r2SCAN+D3(BJ) run on AlPd₃Sc₂(101̄0) slab (space group P3̄m1, no. 164), 7.8 Å thin film finished: surface energy = 1.87 J/m2
revTPSS run on Rb2SiH5F (space group I4mm), (100) surface, 11.4 Å film finished: calculated band gap = 3.35 eV
GGA-PBEsol run on MgAg2TiS4 (space group I-4) finished: formation energy = -0.84 eV/atom
r²SCAN run on Al₂RhFe(110) slab (space group P4/mmm, no. 123), 6.2 Å thin film finished: density of states within about 0.2 eV of the Fermi level = 0.491 states/eV per atom, spin polarisation near the Fermi level = -14.00 %, largest spin moment on one atom = 2.682 μB
LDA run on Ga₂Cu₃Y(101̄0) slab (space group P6₃/mmc, no. 194), 3.5 Å thin film finished: density of states within about 0.2 eV of the Fermi level = 0.548 states/eV per atom
AM05 run on SnPbS2 (space group Pmmm), Sb substituting for S (next to 2 Pb and 4 Sn), 1 in 12 (remark: doubtful: it includes the strain energy of another functional's geometry) finished: substitution energy = 1.41 eV
r2SCAN+D3(BJ) run on SiTe (silicon monotelluride) (space group Cmc2₁, no. 36), 2D form, 1-layer finished: ionization potential = 4.62 eV
mBEEF run on SrGaN (space group P4/nmm), (100) surface, 3.8 Å film finished: calculated band gap = 1.05 eV
HSE run on ordered Hg₀.₅Zn₀.₅S₀.₅Se₀.₅(112̄0) slab (space group R3m, no. 160), 8.1 Å thin film finished: calculated band gap = 2.09 eV
HSE run on AlZn₃ (space group I4/mmm, no. 139), neutral Zn-on-Al antisite defect (Zn_{Al}), 32-atom host supercell finished: density of states within about 0.4 eV of the Fermi level = 0.258 states/eV per atom
HSE run on AgBaSi(112̄0) slab (space group P6₃/mmc, no. 194), 4.4 Å thin film finished: density of states within about 0.2 eV of the Fermi level = 0.683 states/eV per atom
PET-MAD-S 1.6 (machine-learned potential) run on MgZnGaAl2 (space group I4mm), In substituting for Mg, 1 in 5 finished: substitution energy = 0.48 eV